First-principles data

crystal & system & method & remark & result \\
\hline
the aqueous cleavage of the Si-O bond of Si(OSiH3)2(CH3)-OSiH3 (a cluster model of a low-k organosilicate) by HF with H3PO4 & 3 further explicit waters, etchant at 1 mol/L, its parts already together, associative path & ωB97M-V/SMD//B3LYP-D4 & this method missed its lab check & electronic energy of the reactant complex relative to the isolated reactants -37.0 kJ/mol; electronic energy ΔE of transition state 1 (hydrogen transfer and Si–F bond formation) referenced to the free reactants 3.7 kJ/mol; E$_{el}$(INT1, adduct) − E$_{el}$(separated reactants) -5.3 kJ/mol; electronic energy of the second saddle point (2 H transferred) relative to the separated-reactant asymptote -0.9 kJ/mol; electronic energy change on forming the second intermediate (an adduct) from the isolated reactants -22.4 kJ/mol; ΔE$_{el}$ of the Si–O bond-breaking transition state TS3 vs. separated reactants -22.1 kJ/mol \\
Si-O bond-breaking reaction in wet etching of As-doped oxide (modeled as a SiF$_3$-OAs(OH)$_2$ cluster) by aqueous HF$_2$⁻ & 3 further explicit waters, etchant at 1 mol/L, associative path & ωB97M-V/SMD//B3LYP-D4 & this method missed its lab check & electronic energy of the reactant complex relative to the isolated reactants -45.6 kJ/mol; electronic energy ΔE of transition state 1 (hydrogen transfer and Si–O bond formation) referenced to the free reactants -48.4 kJ/mol; E$_{el}$(INT1, adduct) − E$_{el}$(separated reactants) -64.4 kJ/mol; electronic energy of the second transition state relative to the separated reactants (Si-F forms and H transfer) -43.9 kJ/mol; electronic energy change on forming the second intermediate (an adduct) from the isolated reactants -101.3 kJ/mol; ΔE$_{el}$ of the Si–O bond-breaking transition state TS3 vs. separated reactants -72.1 kJ/mol \\
aqueous silicon nitride etch step in which water breaks the Si-N bond of the model cluster Si(NHSiH$_3$)$_3$-NH$_2$ with the help of ethylene diamine & 3 further explicit waters, etchant at 1 mol/L, associative path & ωB97M-V/SMD//B3LYP-D4 & this method missed its lab check & electronic energy of the reactant complex relative to the isolated reactants -46.3 kJ/mol; electronic energy ΔE of transition state 1 (hydrogen transfer and Si–O bond formation) referenced to the free reactants -8.6 kJ/mol; E$_{el}$(INT1, adduct) − E$_{el}$(separated reactants) -28.4 kJ/mol; electronic energy ΔE of the second TS (transfer of H) measured from the separated reactants -11.9 kJ/mol; electronic energy change on forming the second intermediate (an adduct) from the isolated reactants -70.3 kJ/mol; ΔE$_{el}$ of the Si–N bond-breaking transition state TS3 vs. separated reactants -62.8 kJ/mol \\
the aqueous cleavage of the Si-Si bond of SiH2(OH)-Si(SiH3)2GeH3 (a cluster model of SiGe) by HF & 3 further explicit waters, etchant at 1 mol/L, associative path & ωB97M-V/SMD//B3LYP-D4 & this method missed its lab check & electronic energy of the reactant complex relative to the isolated reactants -37.7 kJ/mol; ΔE$_{elec}$ of TS1 (Si–F formation, 2 H transfers) vs. separated reactants -9.7 kJ/mol; E$_{el}$(INT1, adduct) − E$_{el}$(separated reactants) -18.3 kJ/mol; relative electronic energy of TS2 (Si–Si scission, separated reactants = 0) -5.3 kJ/mol; electronic energy of the post-cleavage intermediate Int2 (new ligand on the central atom) relative to the separated-reactant asymptote -16.7 kJ/mol; ΔE(TS3, H transfer) relative to isolated reactants -14.2 kJ/mol \\
the aqueous cleavage of the Ge-H bond of GeH(GeH3)2-H (a cluster model of germanium) by water & 4 further explicit waters, in pure water, direct path with no adduct & ωB97M-V/SMD//B3LYP-D4 & this method missed its lab check & electronic energy of the reactant complex relative to the isolated reactants -29.7 kJ/mol; electronic energy of the transition state relative to the separated reactants (Ge-O forms, Ge-H breaks and 5 H transfers) 142.2 kJ/mol; E$_{el}$(product complex) − E$_{el}$(separated reactants) -8.4 kJ/mol \\
aqueous cleavage of the Si-O bond of Si(OH)2F-OSiH3 (a cluster model of SiO2) by water (helped by NH4⁺) & 3 further explicit waters, etchant at 1 mol/L, associative path & ωB97M-V/SMD//B3LYP-D4 & this method missed its lab check & electronic energy of the reactant complex relative to the isolated reactants -52.2 kJ/mol; electronic energy of TS1 (Si–O bond formation) relative to the isolated reactants -21.1 kJ/mol; E$_{el}$(INT1, adduct) − E$_{el}$(separated reactants) -35.8 kJ/mol; electronic energy ΔE of the second TS (transfer of H) measured from the separated reactants -21.4 kJ/mol; electronic energy change on forming the second intermediate (an adduct) from the isolated reactants -18.4 kJ/mol; ΔE(TS3, H transfer) relative to isolated reactants -15.1 kJ/mol \\
Si-N bond-breaking reaction in wet etching of silicon nitride (modeled as a Si(OH)$_3$-NHSiH$_3$ cluster) by aqueous OH⁻ with N(CH$_3$)$_4$⁺ & 3 further explicit waters, etchant at 1 mol/L, its parts already together, associative path & ωB97M-V/SMD//B3LYP-D4 & this method missed its lab check & electronic energy of the reactant complex relative to the isolated reactants -85.5 kJ/mol; electronic energy of TS1 (Si–O bond formation) relative to the isolated reactants -41.6 kJ/mol; E$_{el}$(INT1, adduct) − E$_{el}$(separated reactants) -82.1 kJ/mol; electronic energy ΔE of the second TS (transfer of H) measured from the separated reactants -35.7 kJ/mol; electronic energy change on forming the second intermediate (an adduct) from the isolated reactants -49.1 kJ/mol; relative electronic energy of TS3 (Si–N scission with H transfer, separated reactants = 0) -45.0 kJ/mol \\
aqueous cleavage of the Si-O bond of SiF-O at a corner of the cage Si4O6, whose other corners bear H (a cluster model of SiO2) by OH⁻ & 3 further explicit waters, etchant at 1 mol/L, associative path & ωB97M-V/SMD//B3LYP-D4 & this method missed its lab check & electronic energy of the reactant complex relative to the isolated reactants -21.5 kJ/mol; electronic energy ΔE of transition state 1 (hydrogen transfer and Si–O bond formation) referenced to the free reactants -21.3 kJ/mol; E$_{el}$(adduct intermediate) − E$_{el}$(separated reactants) -149.3 kJ/mol; electronic energy ΔE of the second TS (rupture of the Si–O bond) measured from the separated reactants -136.9 kJ/mol; E$_{el}$(product complex) − E$_{el}$(separated reactants) -203.7 kJ/mol \\
Si-Si bond oxidation by Br$_2$ in water (silicon cluster model Si(OH)$_3$-SiH$_3$) & 3 further explicit waters, etchant at 1 mol/L, one-step oxidation & ωB97M-V/SMD//B3LYP-D4 & this method missed its lab check; a structure keeps a stray imaginary mode & electronic energy of the reactant complex relative to the isolated reactants -39.8 kJ/mol \\
the aqueous cleavage of the Si-O bond of SiH2(OSiH3)-OSiH3 (a cluster model of hydrogen silsesquioxane) by HF & 3 further explicit waters, etchant at 1 mol/L, associative path & ωB97M-V/SMD//B3LYP-D4 & this method missed its lab check & electronic energy of the reactant complex relative to the isolated reactants -20.1 kJ/mol; ΔE$_{elec}$ of TS1 (Si–F formation, 2 H transfers) vs. separated reactants -7.7 kJ/mol; E$_{el}$(adduct intermediate) − E$_{el}$(separated reactants) -15.4 kJ/mol; E$_{elec}$ of transition state TS2 (Si–O cleavage with 2-fold H transfer) relative to the sum of the isolated reactant energies -12.8 kJ/mol; E$_{el}$(product complex) − E$_{el}$(separated reactants) -31.4 kJ/mol \\
aqueous-phase acidic Si–Cl hydrolysis with H$_3$O⁺ in a SiH$_2$(SiH$_3$)–Cl cluster representing silicon after halogen etching & 3 further explicit waters, etchant at 1 mol/L, associative path & ωB97M-V/SMD//B3LYP-D4 & this method missed its lab check; probably too high, as the hydronium must stay beside the bond & electronic energy of the reactant complex relative to the isolated reactants -21.6 kJ/mol; E$_{el}$(adduct intermediate) − E$_{el}$(separated reactants) -15.7 kJ/mol; ΔE(TS2, Si–Cl cleavage + H transfer) vs. separated reactants 3.7 kJ/mol; E$_{el}$(product complex) − E$_{el}$(separated reactants) -10.8 kJ/mol \\
the aqueous oxidation of the Si-Si bond of SiH(SiH3)2-SiH3 (a cluster model of silicon) by H2O2 with NH3 & 3 further explicit waters, etchant at 1 mol/L, its parts already together, multistep oxidation & ωB97M-V/SMD//B3LYP-D4 & this method missed its lab check & electronic energy of the reactant complex relative to the isolated reactants -24.6 kJ/mol; electronic energy of TS1 (Si–O bond formation) relative to the isolated reactants -4.9 kJ/mol; electronic energy of the intermediate relative to the separated reactants (with the bond whole) -14.4 kJ/mol; electronic energy of the second transition state relative to the separated reactants (Si-O forms, Si-Si breaks, O-O breaks and H transfer) 21.9 kJ/mol; E$_{el}$(product complex) − E$_{el}$(separated reactants) -518.6 kJ/mol \\
aqueous Ge(OH)$_3$-OGe(OH)$_3$ + OH⁻ reaction (Ge–O cleavage, GeO$_2$ cluster model) & 3 further explicit waters, etchant at 1 mol/L, associative path & ωB97M-V/SMD//B3LYP-D4 & this method missed its lab check & electronic energy of the reactant complex relative to the isolated reactants -114.3 kJ/mol; electronic energy ΔE of transition state 1 (hydrogen transfer and Ge–O bond formation) referenced to the free reactants -94.9 kJ/mol; E$_{el}$(adduct intermediate) − E$_{el}$(separated reactants) -123.7 kJ/mol; electronic energy ΔE of the second TS (rupture of the Ge–O bond) measured from the separated reactants -95.1 kJ/mol; E$_{el}$(product complex) − E$_{el}$(separated reactants) -105.3 kJ/mol \\
aqueous-phase In–O bond scission by HF$_2$⁻ in the indium silicate model cluster [In(OH)$_3$-OSi(OH)$_3$]⁻ & 3 further explicit waters, etchant at 1 mol/L, a path on which the metal first binds the new group & ωB97M-V/SMD//B3LYP-D4 & this method missed its lab check; continuum solvation is poor at so high a charge; includes the metal's uptake of water; the metal may hold too few waters; forms with a further bridge, which can be much lower, were left out & electronic energy of the reactant complex relative to the isolated reactants -91.2 kJ/mol; electronic energy of TS1 (In–F bond formation) relative to the isolated reactants -81.0 kJ/mol; ΔE$_{elec}$ of Int1 (incoming non-aqua ligand coordinated to the metal, bond not yet cleaved) relative to infinitely separated reactants -103.3 kJ/mol; ΔE$_{el}$(TS2, In–F formation) vs. separated reactants -101.6 kJ/mol; IM2 electronic energy vs. isolated reactants (non-water ligand added to metal, target bond unbroken) -115.1 kJ/mol; E(TS3) − E(separated reactants) for the step with 2 H transfers -72.8 kJ/mol \\
aqueous cleavage of the Si-O bond of Si(OH)2-O in the ring Si(OH)2O(SiH2O)2 (a cluster model of strained SiO2) by HF with H3O⁺ & 3 further explicit waters, etchant at 1 mol/L, its parts already together, associative path & ωB97M-V/SMD//B3LYP-D4 & this method missed its lab check & electronic energy of the reactant complex relative to the isolated reactants -36.7 kJ/mol; electronic energy ΔE of transition state 1 (hydrogen transfer and Si–F bond formation) referenced to the free reactants -14.8 kJ/mol; E$_{el}$(INT1, adduct) − E$_{el}$(separated reactants) -28.3 kJ/mol; electronic energy ΔE of the second TS (transfer of H) measured from the separated reactants -26.9 kJ/mol; electronic energy change on forming the second intermediate (an adduct) from the isolated reactants -36.4 kJ/mol; ΔE$_{el}$ of the Si–O bond-breaking transition state TS3 vs. separated reactants -36.0 kJ/mol \\
the aqueous cleavage of the Si-H bond of Si(OH)3-H by HF2⁻ & 3 further explicit waters, etchant at 1 mol/L, associative path & ωB97M-V/SMD//B3LYP-D4 & this method missed its lab check & electronic energy of the reactant complex relative to the isolated reactants -57.6 kJ/mol; electronic energy ΔE of transition state 1 (hydrogen transfer and Si–F bond formation) referenced to the free reactants -21.0 kJ/mol; E$_{el}$(adduct intermediate) − E$_{el}$(separated reactants) -42.7 kJ/mol; TS2 electronic energy referenced to the free reactants (Si-H bond-breaking and H-transfer step) -4.9 kJ/mol; E$_{el}$(product complex) − E$_{el}$(separated reactants) -130.9 kJ/mol \\
HF-mediated In–As bond scission in the InAs model cluster InCl$_2$(H$_2$O)-AsH$_2$ in water & 3 further explicit waters, etchant at 1 mol/L, a path on which the metal first binds the new group & ωB97M-V/SMD//B3LYP-D4 & this method missed its lab check; includes the metal's uptake of water; the metal may hold too few waters & electronic energy of the reactant complex relative to the isolated reactants -44.4 kJ/mol; electronic energy ΔE of transition state 1 (hydrogen transfer and In–F bond formation) referenced to the free reactants -25.8 kJ/mol; ΔE$_{elec}$ of Int1 (incoming non-aqua ligand coordinated to the metal, bond not yet cleaved) relative to infinitely separated reactants -45.2 kJ/mol; electronic energy ΔE of the second TS (transfer of H) measured from the separated reactants 19.6 kJ/mol; IM2 electronic energy vs. isolated reactants (non-water ligand added to metal, target bond unbroken) -44.6 kJ/mol; E$_{el}$(product complex) − E$_{el}$(separated reactants) -34.1 kJ/mol \\
rupture of the Si–N linkage upon HF$_2$⁻ attack on Si(OH)F$_2$–NHSiH$_3$ (a molecular model of silicon nitride) in aqueous media & 3 further explicit waters, etchant at 1 mol/L, associative path & ωB97M-V/SMD//B3LYP-D4 & this method missed its lab check & electronic energy of the reactant complex relative to the isolated reactants -50.5 kJ/mol; electronic energy of TS1 (Si–F bond formation) relative to the isolated reactants -43.0 kJ/mol; E$_{el}$(INT1, adduct) − E$_{el}$(separated reactants) -79.5 kJ/mol; electronic energy ΔE of the second TS (transfer of H) measured from the separated reactants -69.8 kJ/mol; electronic energy change on forming the second intermediate (an adduct) from the isolated reactants -81.8 kJ/mol; E$_{el}$(product complex) − E$_{el}$(separated reactants) -123.3 kJ/mol \\
cleavage of the Si–C bond in SiF$_3$-CH(SiH$_3$)$_2$ (model cluster for SiC or SiCO) by aqueous OH⁻ & 3 further explicit waters, etchant at 1 mol/L, associative path & ωB97M-V/SMD//B3LYP-D4 & this method missed its lab check & electronic energy of the reactant complex relative to the isolated reactants -28.4 kJ/mol; E$_{el}$(INT1, adduct) − E$_{el}$(separated reactants) -142.4 kJ/mol; electronic energy ΔE of the second TS (rupture of the Si–C bond) measured from the separated reactants -8.4 kJ/mol; electronic energy of the post-cleavage intermediate Int2 (new ligand on the central atom) relative to the separated-reactant asymptote -9.2 kJ/mol; E(TS3) − E(separated reactants) for the step with 4 H transfers -9.0 kJ/mol; E$_{el}$(product complex) − E$_{el}$(separated reactants) -223.4 kJ/mol \\
Si-Ge oxidation reaction of Si(OH)$_3$-GeH$_3$ (a molecular model of SiGe) with aqueous peroxyacetic acid & 3 further explicit waters, etchant at 1 mol/L, multistep oxidation & ωB97M-V/SMD//B3LYP-D4 & this method missed its lab check & electronic energy of the reactant complex relative to the isolated reactants -46.9 kJ/mol; electronic energy ΔE of transition state 1 (hydrogen transfer and Si–O bond formation) referenced to the free reactants 11.1 kJ/mol; E$_{el}$(INT1, adduct) − E$_{el}$(separated reactants) -2.3 kJ/mol; electronic energy ΔE of the second TS (transfer of H) measured from the separated reactants -2.3 kJ/mol; electronic energy change on forming the second intermediate (an adduct) from the isolated reactants -16.4 kJ/mol; electronic energy of the third transition state relative to the separated reactants (Ge-O forms, Si-Ge breaks, O-O breaks and H transfer) 12.5 kJ/mol \\
the aqueous cleavage of the Ge-O bond of Ge(OH)2F-OSiH3 (a cluster model of SiGe's oxide) by acid hydrolysis with H3O⁺ & 3 further explicit waters, etchant at 1 mol/L, associative path & ωB97M-V/SMD//B3LYP-D4 & this method missed its lab check; probably too high, as the hydronium must stay beside the bond & electronic energy of the reactant complex relative to the isolated reactants -39.4 kJ/mol; electronic energy of TS1 (Ge–O bond formation) relative to the isolated reactants -31.8 kJ/mol; E$_{el}$(INT1, adduct) − E$_{el}$(separated reactants) -52.9 kJ/mol; electronic energy of the second saddle point (2 H transferred) relative to the separated-reactant asymptote -20.9 kJ/mol; electronic energy change on forming the second intermediate (an adduct) from the isolated reactants -36.7 kJ/mol; ΔE$_{el}$ of the Ge–O bond-breaking transition state TS3 vs. separated reactants -23.8 kJ/mol \\
F⁻ attack on an Y(OH)$_2$(H$_2$O)-OY(OH)$_2$(H$_2$O) cluster representing Y$_2$O$_3$ with Y–O bond rupture in aqueous medium & 3 further explicit waters, etchant at 1 mol/L, a path on which the metal first binds the new group & ωB97M-V/SMD//B3LYP-D4 & this method missed its lab check; includes the metal's uptake of water; the metal may hold too few waters; forms with a further bridge, which can be much lower, were left out & electronic energy of the reactant complex relative to the isolated reactants -148.7 kJ/mol; electronic energy of TS1 (Y–F bond formation) relative to the isolated reactants -114.9 kJ/mol; electronic energy ΔE of the intact-bond intermediate with a new non-aqua ligand on the metal, measured from the isolated reactants -162.9 kJ/mol; electronic energy ΔE of the second TS (rupture of the Y–O bond) measured from the separated reactants -119.3 kJ/mol; E$_{el}$(product complex) − E$_{el}$(separated reactants) -118.9 kJ/mol \\
aqueous Si(OH)F$_2$-OSiH$_3$ + H$_2$F$_3$⁻ reaction (Si–O cleavage, SiO$_2$ cluster model) & 3 further explicit waters, etchant at 1 mol/L, associative path & ωB97M-V/SMD//B3LYP-D4 & this method missed its lab check & electronic energy of the reactant complex relative to the isolated reactants -39.5 kJ/mol; ΔE$_{elec}$ of TS1 (Si–F formation, 2 H transfers) vs. separated reactants -36.9 kJ/mol; E$_{el}$(INT1, adduct) − E$_{el}$(separated reactants) -77.2 kJ/mol; electronic energy ΔE of the second TS (transfer of H) measured from the separated reactants -60.0 kJ/mol; electronic energy change on forming the second intermediate (an adduct) from the isolated reactants -65.8 kJ/mol; electronic energy of the third transition state relative to the separated reactants (Si-F forms and H transfer) -53.1 kJ/mol \\
aqueous SiHF$_2$-GeH$_3$ + OH⁻ reaction (Si–Ge cleavage, SiGe cluster model) & 3 further explicit waters, etchant at 1 mol/L, associative path & ωB97M-V/SMD//B3LYP-D4 & this method missed its lab check & electronic energy of the reactant complex relative to the isolated reactants -21.1 kJ/mol; E$_{el}$(INT1, adduct) − E$_{el}$(separated reactants) -133.6 kJ/mol; electronic energy ΔE of the second TS (rupture of the Si–Ge bond) measured from the separated reactants -94.6 kJ/mol; electronic energy of the post-cleavage intermediate Int2 (new ligand on the central atom) relative to the separated-reactant asymptote -109.3 kJ/mol; ΔE(TS3, H transfer) relative to isolated reactants -91.7 kJ/mol; E$_{el}$(product complex) − E$_{el}$(separated reactants) -229.1 kJ/mol \\
aqueous-phase reaction of HF with SiH(OSiH$_3$)$_2$–OSiH$_3$ (hydrogen silsesquioxane cluster model) that breaks the Si–O bond & 3 further explicit waters, etchant at 1 mol/L, associative path & ωB97M-V/SMD//B3LYP-D4 & this method missed its lab check & electronic energy of the reactant complex relative to the isolated reactants -22.0 kJ/mol; electronic energy ΔE of transition state 1 (hydrogen transfer and Si–F bond formation) referenced to the free reactants -6.8 kJ/mol; E$_{el}$(INT1, adduct) − E$_{el}$(separated reactants) -14.7 kJ/mol; electronic energy ΔE of the second TS (transfer of H) measured from the separated reactants -12.8 kJ/mol; electronic energy change on forming the second intermediate (an adduct) from the isolated reactants -22.6 kJ/mol; ΔE$_{el}$ of the Si–O bond-breaking transition state TS3 vs. separated reactants -17.9 kJ/mol \\
F⁻-induced Si–Si bond scission in the silicon model cluster Si(SiH$_3$)$_3$–SiH$_3$ in water & 3 further explicit waters, etchant at 1 mol/L, direct path with no adduct & ωB97M-V/SMD//B3LYP-D4 & this method missed its lab check & electronic energy of the reactant complex relative to the isolated reactants -30.1 kJ/mol; electronic energy of the first transition state relative to the separated reactants (Si-F forms and Si-Si breaks) 69.1 kJ/mol; relative electronic energy of the bond-cleaved intermediate with a new group on the central atom (separated reactants as zero) 51.8 kJ/mol; electronic energy of the second transition state relative to the separated reactants (Si-O forms and H transfer) 73.2 kJ/mol; E$_{el}$(product complex) − E$_{el}$(separated reactants) -53.3 kJ/mol \\
the aqueous oxidation of the Ga-As bond of Ga(OH)2(H2O)-AsH2 (a cluster model of GaAs) by H2O2 & 1 further explicit water, etchant at 1 mol/L, multistep oxidation & ωB97M-V/SMD//B3LYP-D4 & this method missed its lab check; includes the metal's uptake of water; the metal may hold too few waters & electronic energy of the reactant complex relative to the isolated reactants -61.9 kJ/mol; electronic energy of the intermediate relative to the separated reactants (with the bond whole and no new group other than water on the metal after the oxidant has split) -340.0 kJ/mol; E$_{el}$(product complex) − E$_{el}$(separated reactants) -365.8 kJ/mol \\
aqueous Si(CH$_2$SiH$_3$)$_2$(OH)-CH$_2$SiH$_3$ + F⁻ reaction (Si-C cleavage, SiC or SiCO cluster model) & 3 further explicit waters, etchant at 1 mol/L, associative path & ωB97M-V/SMD//B3LYP-D4 & this method missed its lab check & electronic energy of the reactant complex relative to the isolated reactants -45.8 kJ/mol; electronic energy of TS1 (Si–F bond formation) relative to the isolated reactants -6.5 kJ/mol; E$_{el}$(adduct intermediate) − E$_{el}$(separated reactants) -14.1 kJ/mol; ΔE(TS2, Si–C cleavage + H transfer) vs. separated reactants 78.3 kJ/mol; E$_{el}$(product complex) − E$_{el}$(separated reactants) -107.3 kJ/mol \\
NH$_3$-assisted hydrolysis of the Ge–O bond in the GeO$_2$ cluster model Ge(OH)$_3$-OGe(OH)$_3$ in aqueous solution & 3 further explicit waters, etchant at 1 mol/L, associative path & ωB97M-V/SMD//B3LYP-D4 & this method missed its lab check & electronic energy of the reactant complex relative to the isolated reactants -78.4 kJ/mol; electronic energy ΔE of transition state 1 (hydrogen transfer and Ge–O bond formation) referenced to the free reactants -61.1 kJ/mol; E$_{el}$(adduct intermediate) − E$_{el}$(separated reactants) -92.1 kJ/mol; electronic energy ΔE of the second TS (rupture of the Ge–O bond) measured from the separated reactants -55.5 kJ/mol; E$_{el}$(product complex) − E$_{el}$(separated reactants) -65.0 kJ/mol \\
aqueous cleavage of the Hf-O bond of Hf(OH)3-OAl(OH)2(H2O) (a cluster model of doped or mixed HfO2) by HF & 3 further explicit waters, etchant at 1 mol/L, a path on which the metal first binds the new group & ωB97M-V/SMD//B3LYP-D4 & this method missed its lab check; includes the metal's uptake of water; the metal may hold too few waters; forms with a further bridge, which can be much lower, were left out & electronic energy of the reactant complex relative to the isolated reactants -142.4 kJ/mol; electronic energy of TS1 (Hf–F bond formation) relative to the isolated reactants -124.2 kJ/mol; electronic energy ΔE of the intact-bond intermediate with a new non-aqua ligand on the metal, measured from the isolated reactants -194.8 kJ/mol; electronic energy ΔE of the second TS (rupture of the Hf–O bond) measured from the separated reactants -154.4 kJ/mol; E$_{el}$(product complex) − E$_{el}$(separated reactants) -178.5 kJ/mol \\
the aqueous cleavage of the Sc-O bond of Sc(OH)2(H2O)-OSc(OH)2(H2O) (a cluster model of Sc2O3) by H3PO4 & 3 further explicit waters, etchant at 1 mol/L, a path on which the metal first binds the new group & ωB97M-V/SMD//B3LYP-D4 & this method missed its lab check; includes the metal's uptake of water; the metal may hold too few waters; forms with a further bridge, which can be much lower, were left out & electronic energy of the reactant complex relative to the isolated reactants -198.0 kJ/mol; electronic energy of TS1 (Sc–O bond formation) relative to the isolated reactants -194.2 kJ/mol; electronic energy ΔE of the intact-bond intermediate with a new non-aqua ligand on the metal, measured from the isolated reactants -251.5 kJ/mol; electronic energy ΔE of the second TS (rupture of the Sc–O bond) measured from the separated reactants -200.7 kJ/mol; E$_{el}$(product complex) − E$_{el}$(separated reactants) -202.2 kJ/mol \\
reaction in which HO$_2$⁻ in water oxidizes the silicon–silicon bond of the Si model cluster SiH$_2$(OH)-SiH$_2$OH & 3 further explicit waters, etchant at 1 mol/L, multistep oxidation & ωB97M-V/SMD//B3LYP-D4 & this method missed its lab check & electronic energy of the reactant complex relative to the isolated reactants -75.8 kJ/mol; electronic energy of TS1 (Si–O bond formation) relative to the isolated reactants -55.9 kJ/mol; E$_{el}$(adduct intermediate) − E$_{el}$(separated reactants) -73.7 kJ/mol; electronic energy of the second transition state relative to the separated reactants (Si-O forms, Si-Si breaks, O-O breaks and H transfer) -46.5 kJ/mol; E$_{el}$(product complex) − E$_{el}$(separated reactants) -658.0 kJ/mol \\